DFT results

AlOs in Pm-3m, Os-site vanadium; RPBE on r2SCAN geometries; magnetic moment of V: 0.82 μB
pentatitanium trisilicide (Ti<sub>5</sub>Si<sub>3</sub>) in P6<sub>3</sub>/mcm, vacancy-mediated migration of vanadium, occupying the Ti lattice site, associated with a missing Ti atom; r2SCAN; magnetic moment of V (at the transition state): 0 μB; relaxation volume (at the transition state): -1.5 Å³; shortest V-Ti distance (at the transition state): 2.52 Å; shortest V-Si distance (at the transition state): 2.54 Å